{"formula": "Cs2CrO4", "sg": "Pnma", "case": "(001) surface, ending in Cs over 2 O, from the bulk band edges", "xc": "r²SCAN", "electron affinity χ [eV]": 2.05}
{"formula": "GaO", "sg": "Imm2", "case": "(010) facet, Ga-terminated, with 2 O beneath, from the bulk band edges", "xc": "r²SCAN", "electron affinity χ [eV]": 4.13}
{"formula": "CaSiP2", "sg": "P41212", "case": "(102) facet, P-terminated, with 3 Ca (out of Ca3Si), CaSi (out of Ca3Si) and P beneath, from the bulk band edges", "xc": "r²SCAN", "electron affinity χ [eV]": 3.41}
{"formula": "RbCd(CO3)F", "sg": "P-6m2", "case": "(10-10) surface, ending in CdF over O, from the bulk band edges", "xc": "HSE06", "electron affinity χ [eV]": 3.73}
{"formula": "Ba3GeO", "sg": "I4/mcm", "case": "(001) surface, ending in half a plane of Ba2O over BaGe, from the bulk band edges", "xc": "r2SCAN+rVV10", "electron affinity χ [eV]": 1.99}
{"formula": "Mg3Nb2O8", "sg": "C2/m", "case": "(20-1) surface, ending in O over Nb, from the bulk band edges", "xc": "HSE06", "electron affinity χ [eV]": 3.99}
{"formula": "Ca2Mn3O8", "sg": "C2/m", "case": "(110) facet, O-terminated, with O and Ca beneath, from the bulk band edges", "xc": "HSE06", "electron affinity χ [eV]": 3.39}
{"formula": "cinnabar-type HgSe", "case": "(10-12) facet, Se-terminated, with Hg beneath, from the bulk band edges", "xc": "r2SCAN+rVV10", "electron affinity χ [eV]": 4.66}
{"formula": "Sr2MnMoO6", "sg": "P21/c", "case": "(10-1) surface, ending in O over O and O, from the bulk band edges", "xc": "HSE06", "electron affinity χ [eV]": 3.68}
{"formula": "InBF4", "sg": "Pnma", "case": "(001) facet, F-terminated, with F and In beneath, from the bulk band edges", "xc": "HSE06", "electron affinity χ [eV]": 2.14}
{"formula": "FePS", "sg": "P21/c", "case": "(001) facet, P-terminated, with S beneath, from the bulk band edges", "xc": "r²SCAN", "electron affinity χ [eV]": 4.93}
{"formula": "La2CuSbS5", "sg": "Ima2", "case": "(100) surface, ending in half a plane of LaSbS over 2 S, from the bulk band edges", "xc": "HSE06", "electron affinity χ [eV]": 2.90}
{"formula": "SrGaGeH", "sg": "P3m1", "case": "(10-10) facet, GaH-terminated, with Ge beneath, from the bulk band edges", "xc": "HSE06", "electron affinity χ [eV]": 4.18}
{"formula": "Ba(ClO4)2·3H2O", "sg": "P63/m", "case": "(0001) facet, O3H6-terminated, with O beneath, from the bulk band edges", "xc": "HSE06", "electron affinity χ [eV]": 0.86}
{"formula": "Sc2TeSe2", "sg": "Immm", "case": "(011) surface, ending in Se over Sc, from the bulk band edges", "xc": "r2SCAN+rVV10", "electron affinity χ [eV]": 4.64}
{"formula": "Ba3YScS6", "sg": "R-3c", "case": "(11-20) surface, ending in 2 Ba over 2 S, from the bulk band edges", "xc": "r2SCAN+rVV10", "electron affinity χ [eV]": 1.91}